First-principles data

When La$_4$Rh$_7$Sb$_6$ (space group Im$\bar{3}$m) is calculated with r²SCAN, the bulk modulus is 113 GPa.

When scheelite CaCrO$_4$ is calculated with r²SCAN, the in-plane electron effective mass m*$_{ab}$ is 2.1 m_0 and the effective mass of electrons along the crystallographic c axis is 4.5 m_0.